Calculated properties

Calculations on N on O's site in amorphous InGaZnO4 (charge +1, as N bonded to an O, with O bonded to Zn at 2.00 Å, In at 2.22 Å, and N bonded to Ga at 1.91 Å, Zn at 1.97 Å, In at 2.43 Å) with r2SCAN (remark: a learned potential made the glass) yield a d_O-N of 1.557 Å, a highest harmonic frequency from a partial Hessian of the defect atoms only of 690 1/cm, a net Bader charge of that oxygen atom of -0.89 e and a net Bader charge of that nitrogen atom of -0.89 e.
Calculations on N on O's site in amorphous In-Zn oxide (In:Zn = 1:2) (charge +1, as N bonded to an O, with O bonded to Zn at 1.95 Å, Zn at 1.96 Å, and N bonded to Zn at 1.92 Å, Zn at 1.96 Å, Zn at 1.98 Å) with r2SCAN (remark: a learned potential made the glass) yield a d_O-N of 1.550 Å, a highest harmonic frequency from a partial Hessian of the defect atoms only of 723 1/cm, a net Bader charge of that oxygen atom of -0.88 e and a net Bader charge of that nitrogen atom of -0.87 e.
With r2SCAN, we obtain for N_O in amorphous In-Ga-Zn-O (In:Ga:Zn = 2:3:1) (charge +1, as N bonded to an O, with O bonded to Zn at 1.99 Å, In at 2.13 Å, and N bonded to Ga at 1.96 Å, In at 2.19 Å, In at 2.26 Å) (remark: a learned potential made the glass) a d_O-N of 1.467 Å, a highest harmonic frequency from a partial Hessian of the defect atoms only of 908 1/cm, a net Bader charge of that oxygen atom of -0.85 e and a net Bader charge of that nitrogen atom of -0.89 e.
With r2SCAN, we obtain for N on O's site in amorphous In-Zn oxide (In:Zn = 1:5) (charge +1, as N bonded to an O, with O bonded to Zn at 2.05 Å, Zn at 2.22 Å, In at 2.23 Å, and N bonded to Zn at 2.00 Å, In at 2.19 Å, In at 2.22 Å) (remark: a learned potential made the glass) a d_O-N of 1.539 Å, a highest harmonic frequency from a partial Hessian of the defect atoms only of 747 1/cm, a net Bader charge of that oxygen atom of -0.92 e and a net Bader charge of that nitrogen atom of -0.87 e.
Calculations on one N atom replacing one O atom in amorphous In-Zn oxide (In:Zn atomic ratio 2:1) (charge +1, as N bonded to an O, with O bonded to Zn at 1.99 Å, Zn at 2.03 Å, Zn at 2.05 Å, and N bonded to Zn at 1.94 Å, Zn at 2.05 Å, In at 2.10 Å) with r2SCAN (remark: a learned potential made the glass; in a larger cell the conduction band may take its electrons) yield a d_O-N of 1.561 Å, a highest harmonic frequency from a partial Hessian of the defect atoms only of 723 1/cm, a net Bader charge of that oxygen atom of -0.91 e and a net Bader charge of that nitrogen atom of -0.88 e.
With r2SCAN, we obtain for a single N-for-O substitution in amorphous-phase In2O3 (charge +1, as N bonded to an O, with O bonded to In at 2.12 Å, In at 2.31 Å, In at 2.46 Å, and N bonded to In at 2.18 Å, In at 2.21 Å, In at 2.31 Å) (remark: a learned potential made the glass) a d_O-N of 1.525 Å, a highest harmonic frequency from a partial Hessian of the defect atoms only of 764 1/cm, a net Bader charge of that oxygen atom of -0.90 e and a net Bader charge of that nitrogen atom of -0.85 e.
With r2SCAN, we obtain for N_O in amorphous In-Ga-Zn-O (In:Ga:Zn = 1:1:2) (charge +1, as N bonded to an O, with O bonded to Ga at 1.97 Å, Ga at 1.99 Å, and N bonded to Ga at 1.95 Å, Ga at 2.02 Å, Zn at 2.03 Å) (remark: a learned potential made the glass) a d_O-N of 1.554 Å, a highest harmonic frequency from a partial Hessian of the defect atoms only of 734 1/cm, a net Bader charge of that oxygen atom of -0.91 e and a net Bader charge of that nitrogen atom of -0.91 e.
Calculations on one N atom replacing one O atom in amorphous In-Ga oxide (In:Ga atomic ratio 1:5) (charge +1, as N bonded to an O, with O bonded to Ga at 1.98 Å, In at 2.15 Å, Ga at 2.19 Å, and N bonded to Ga at 1.93 Å, Ga at 2.03 Å, Ga at 2.10 Å) with r2SCAN (remark: a learned potential made the glass) yield a d_O-N of 1.562 Å, a highest harmonic frequency from a partial Hessian of the defect atoms only of 770 1/cm, a net Bader charge of that oxygen atom of -0.91 e and a net Bader charge of that nitrogen atom of -0.97 e.
With r2SCAN, we obtain for one N atom replacing one O atom in amorphous In-Zn oxide (In:Zn atomic ratio 1:1) (charge +1, as N bonded to an O, with O bonded to In at 2.11 Å, In at 2.25 Å, In at 2.36 Å, Zn at 2.45 Å, and N bonded to Zn at 1.91 Å, Zn at 1.93 Å, Zn at 1.95 Å) (remark: a learned potential made the glass) a d_O-N of 1.549 Å, a highest harmonic frequency from a partial Hessian of the defect atoms only of 717 1/cm, a net Bader charge of that oxygen atom of -0.92 e and a net Bader charge of that nitrogen atom of -0.87 e.
With r2SCAN, we obtain for N on O's site in amorphous In-Ga-Zn oxide (In:Ga:Zn = 2:2:1) (charge +1, as N bonded to an O, with O bonded to In at 2.16 Å, In at 2.21 Å, In at 2.28 Å, and N bonded to Zn at 2.04 Å, In at 2.15 Å, In at 2.48 Å, In at 2.58 Å) (remark: a learned potential made the glass) a d_O-N of 1.581 Å, a highest harmonic frequency from a partial Hessian of the defect atoms only of 703 1/cm, a net Bader charge of that oxygen atom of -0.95 e and a net Bader charge of that nitrogen atom of -0.90 e.
With r2SCAN, we obtain for one N atom replacing one O atom in amorphous In-Ga oxide (In:Ga atomic ratio 3:1) (charge +1, as N bonded to an O, with O bonded to Ga at 1.89 Å, and N bonded to Ga at 1.92 Å, Ga at 2.00 Å, In at 2.29 Å) (remark: a learned potential made the glass) a d_O-N of 1.524 Å, a highest harmonic frequency from a partial Hessian of the defect atoms only of 785 1/cm, a net Bader charge of that oxygen atom of -0.90 e and a net Bader charge of that nitrogen atom of -0.91 e.
With r2SCAN, we obtain for N_O in amorphous In-Ga-Zn-O (In:Ga:Zn = 3:1:1) (charge +1, as N bonded to an O, with O bonded to Ga at 1.92 Å, In at 2.52 Å, and N bonded to Ga at 1.93 Å, In at 2.19 Å, In at 2.38 Å) (remark: a learned potential made the glass) a d_O-N of 1.507 Å, a highest harmonic frequency from a partial Hessian of the defect atoms only of 777 1/cm, a net Bader charge of that oxygen atom of -0.88 e and a net Bader charge of that nitrogen atom of -0.86 e.
Calculations on N on O's site in amorphous Ga-Zn oxide (Ga:Zn = 1:1) (charge +1, as N bonded to an O, with O bonded to Ga at 1.98 Å, Zn at 2.03 Å, and N bonded to Ga at 1.89 Å, Zn at 2.03 Å, Zn at 2.11 Å) with r2SCAN (remark: a learned potential made the glass) yield a d_O-N of 1.560 Å, a highest harmonic frequency from a partial Hessian of the defect atoms only of 715 1/cm, a net Bader charge of that oxygen atom of -0.90 e and a net Bader charge of that nitrogen atom of -0.96 e.
Calculations on N on O's site in amorphous In-Ga-Zn oxide (In:Ga:Zn = 5:1:3) (charge +1, as N bonded to an O, with O bonded to Zn at 2.04 Å, In at 2.09 Å, Zn at 2.42 Å, and N bonded to Zn at 1.90 Å, In at 2.09 Å, In at 2.21 Å) with r2SCAN (remark: a learned potential made the glass) yield a d_O-N of 1.515 Å, a highest harmonic frequency from a partial Hessian of the defect atoms only of 800 1/cm, a net Bader charge of that oxygen atom of -0.88 e and a net Bader charge of that nitrogen atom of -0.88 e.
With r2SCAN, we obtain for one N atom replacing one O atom in amorphous In-Ga oxide (In:Ga atomic ratio 2:1) (charge +1, as N bonded to an O, with O bonded to Ga at 1.94 Å, In at 2.25 Å, In at 2.40 Å, and N bonded to Ga at 1.88 Å, In at 2.11 Å) (remark: a learned potential made the glass) a d_O-N of 1.542 Å, a highest harmonic frequency from a partial Hessian of the defect atoms only of 772 1/cm, a net Bader charge of that oxygen atom of -0.95 e and a net Bader charge of that nitrogen atom of -0.87 e.
Calculations on N_O in amorphous In-Ga-Zn-O (In:Ga:Zn = 2:1:3) (charge +1, as N bonded to an O, with O bonded to Zn at 2.07 Å, In at 2.15 Å, Zn at 2.34 Å, and N bonded to Ga at 1.91 Å, Zn at 1.97 Å, Zn at 2.04 Å) with r2SCAN (remark: a learned potential made the glass) yield a d_O-N of 1.567 Å, a highest harmonic frequency from a partial Hessian of the defect atoms only of 696 1/cm, a net Bader charge of that oxygen atom of -0.88 e and a net Bader charge of that nitrogen atom of -0.92 e.
With r2SCAN, we obtain for N_O in amorphous In-Ga-Zn-O (In:Ga:Zn = 4:1:1) (charge +1, as N bonded to an O, with O bonded to In at 2.16 Å, Zn at 2.21 Å, In at 2.27 Å, and N bonded to Ga at 1.95 Å, In at 2.15 Å, In at 2.32 Å) (remark: a learned potential made the glass) a d_O-N of 1.519 Å, a highest harmonic frequency from a partial Hessian of the defect atoms only of 802 1/cm, a net Bader charge of that oxygen atom of -0.89 e and a net Bader charge of that nitrogen atom of -0.90 e.
With r2SCAN, we obtain for N_O in amorphous In-Ga-Zn-O (In:Ga:Zn = 1:3:2) (charge +1, as N bonded to an O, with O bonded to Ga at 1.90 Å, Zn at 2.00 Å, Zn at 2.42 Å, and N bonded to Zn at 1.90 Å, Zn at 2.06 Å, In at 2.18 Å) (remark: a learned potential made the glass) a d_O-N of 1.523 Å, a highest harmonic frequency from a partial Hessian of the defect atoms only of 780 1/cm, a net Bader charge of that oxygen atom of -0.91 e and a net Bader charge of that nitrogen atom of -0.82 e.
Calculations on one N atom replacing one O atom in amorphous Ga-Zn oxide (Ga:Zn atomic ratio 5:1) (charge +1, as N bonded to an O, with O bonded to Ga at 1.87 Å, and N bonded to Ga at 1.90 Å, Ga at 1.95 Å, Ga at 2.02 Å) with r2SCAN (remark: a learned potential made the glass) yield a d_O-N of 1.461 Å, a highest harmonic frequency from a partial Hessian of the defect atoms only of 898 1/cm, a net Bader charge of that oxygen atom of -0.80 e and a net Bader charge of that nitrogen atom of -0.91 e.